According to GGA-PBE, Mg<sub>4</sub>S<sub>2</sub>SeTe [P3m1, no. 156] ((0001) biaxial strain, ε<sub>∥</sub> = -4.5%, ε<sub>⊥</sub> = 0) has a wavenumber of the lowest-lying optical phonon at the Brillouin zone centre (negative if imaginary) of 26.25 cm^-1.
At the GGA-PBE level, Ru<sub>3</sub>Cu [Pmm2, no. 25] shows an E<sub>f</sub> of 0.23 eV/atom.